Computed values

| Compound | Symmetry | Case | Functional | Remark | Result |
|---|---|---|---|---|---|
| gallium arsenide GaAs | - | Tc-for-Ga substitution, most favourable atomic arrangement for each defect charge | r2SCAN meta-GGA | - | isotropic principal value of the elastic dipole (positive if it expands the crystal) (charge 0) -0.7 eV |
| zinc-blende GaP | F-43m | Ag on Ga's site, in its lowest form at each charge | r2SCAN meta-GGA | not checked against measurements | isotropic principal value of the elastic dipole (positive if it expands the crystal) (charge -2, Fermi level at the valence band top) 2.7 eV |
| fcc Co | - | Ag substitutional | RPBE | this method missed its lab check | isotropic principal value of the elastic dipole (positive if it expands the crystal) 8.4 eV |
| cubic BAs | F-43m | Bi on B's site, in its lowest form at each charge | HSEsol | not checked against measurements | isotropic principal value of the elastic dipole (positive if it expands the crystal) (charge +2, Fermi level at the valence band top) 26.0 eV |